First-principles data

We ran PBEsol on PdPt5B2 in Immm and found that its density of electronic states g(E) within roughly 0.2 eV on either side of the Fermi level is 0.523 states/eV per atom, its Hill shear modulus is 64.54 GPa, its Young's modulus (Voigt–Reuss–Hill average) is 178.5 GPa, its Voigt-Reuss-Hill Poisson ratio ν_VRH is 0.383, its speed of sound (longitudinal, polycrystalline) is 4.438 km s⁻¹ and its isotropic aggregate V_S is 1.933 km s⁻¹. We ran HSE12s on RhPtAl2 in P4/mmm and found that its density of electronic states g(E) within roughly 0.2 eV on either side of the Fermi level is 0.207 states/eV per atom and its avg. Fermi velocity v_F is 10.49 10⁵ m/s. When BaLaFeBiO6 in Cm is calculated with PBEsol, the density of electronic states g(E) within roughly 0.2 eV on either side of the Fermi level is 0.196 states/eV per atom, the spin polarization near the Fermi level is 40.38 % and the maximum atom-resolved spin moment is 3.395 Bohr magnetons. We ran PBEsol on Ir4Pt5 in I4/mmm (constrained to the Co4Pt5 lattice) and found that its density of electronic states g(E) within roughly 0.2 eV on either side of the Fermi level is 1.172 states/eV per atom. When Sc2Cu6Ge in C2/m (at 9 GPa) is calculated with PBEsol, the density of electronic states g(E) within roughly 0.2 eV on either side of the Fermi level is 0.512 states/eV per atom. When CuInSe2 in R-3m is calculated with HSE06, the density of electronic states g(E) within roughly 0.2 eV on either side of the Fermi level is 0.248 states/eV per atom and the avg. Fermi velocity v_F is 3.830 10⁵ m/s. We ran PBEsol on Hf3IrAu2Al3 in P-62m (P = 12 GPa) and found that its density of electronic states g(E) within roughly 0.2 eV on either side of the Fermi level is 0.453 states/eV per atom. We ran PBEsol on Ta2N in P-31m (+1.5% biaxial strain in the (0001) plane) and found that its density of electronic states g(E) within roughly 0.2 eV on either side of the Fermi level is 0.358 states/eV per atom, its energy difference ΔE with respect to the unstrained lattice is 8.688 meV/atom and its mean in-plane stress σ_∥ (positive = tensile) is 7.320 GPa. We ran PBEsol+SOC on MnCo3Al2 in P4/mmm and found that its density of electronic states g(E) within roughly 0.2 eV on either side of the Fermi level is 0.565 states/eV per atom, its maximum atom-resolved spin moment is 2.599 Bohr magnetons and its maximum on-site orbital magnetic moment (absolute value) is 0.026 Bohr magnetons. We ran r2SCAN-L on D022 TaPd3 in I4/mmm (+2.4% uniaxial strain along [100]) and found that its density of electronic states g(E) within roughly 0.2 eV on either side of the Fermi level is 0.379 states/eV per atom and its avg. Fermi velocity v_F is 5.134 10⁵ m/s. When BaMg4GeSi2 in P4/mmm is calculated with HSE06, the density of electronic states g(E) within roughly 0.2 eV on either side of the Fermi level is 0.084 states/eV per atom. When CoRhF6 in R-3 is calculated with PBEsol, the density of electronic states g(E) within roughly 0.2 eV on either side of the Fermi level is 0.658 states/eV per atom, the spin polarization near the Fermi level is -95.63 % and the maximum atom-resolved spin moment is 2.781 Bohr magnetons. When MoRu5 in Cmmm (P = 3 GPa) is calculated with PBEsol, the density of electronic states g(E) within roughly 0.2 eV on either side of the Fermi level is 1.071 states/eV per atom. When Cu2MoCl6 in R-3 is calculated with LDA, the density of electronic states g(E) within roughly 0.2 eV on either side of the Fermi level is 0.477 states/eV per atom, the spin polarization near the Fermi level is 99.98 % and the maximum atom-resolved spin moment is 1.638 Bohr magnetons. When Sc2CoRh3Sn2 in Fmmm (uniaxially strained by +3% along [100], zero transverse strain) is calculated with PBEsol, the density of electronic states g(E) within roughly 0.2 eV on either side of the Fermi level is 0.565 states/eV per atom, the energy difference ΔE with respect to the unstrained lattice is 8.879 meV/atom and the σ_uniaxial (tensile > 0) is 6.069 GPa. We ran OFR2 on Mn2Hf3Si4 in C2/m (+1.5% (001) biaxial strain) and found that its density of electronic states g(E) within roughly 0.2 eV on either side of the Fermi level is 0.534 states/eV per atom. When Ga3AlN3As in Pm is calculated with WC, the density of electronic states g(E) within roughly 0.2 eV on either side of the Fermi level is 0.052 states/eV per atom. We ran r²SCAN on CrB3 in R-3m (constrained to the MoB3 lattice) (remark: doubtful: the average over energy may be far from the value at the Fermi level itself, and can even change the other way) and found that its density of electronic states g(E) within roughly 0.2 eV on either side of the Fermi level is 0.435 states/eV per atom. We ran optB86b-vdW on CsZn4Bi3 in P4/mmm (remark: doubtful) and found that its density of electronic states g(E) within roughly 0.2 eV on either side of the Fermi level is 0.124 states/eV per atom. We ran r²SCAN on Cu5In2Sn in I4/mmm (remark: doubtful) and found that its density of electronic states g(E) within roughly 0.2 eV on either side of the Fermi level is 0.232 states/eV per atom. We ran r2SCAN-L on CaPdSn2 in Cmcm (at 6 GPa) and found that its density of electronic states g(E) within roughly 0.2 eV on either side of the Fermi level is 0.328 states/eV per atom. We ran OFR2 on MnCu4Hg5 in P4/mmm and found that its density of electronic states g(E) within roughly 0.2 eV on either side of the Fermi level is 0.324 states/eV per atom, its spin polarization near the Fermi level is -14.59 % and its maximum atom-resolved spin moment is 3.999 Bohr magnetons. We ran optB88-vdW on Pt in R-3m (+2% (0001) biaxial strain) and found that its density of electronic states g(E) within roughly 0.2 eV on either side of the Fermi level is 1.982 states/eV per atom and its avg. Fermi velocity v_F is 3.111 10⁵ m/s. When RuCu3Al5 in I-4m2 is calculated with r²SCAN, the density of electronic states g(E) within roughly 0.2 eV on either side of the Fermi level is 0.442 states/eV per atom.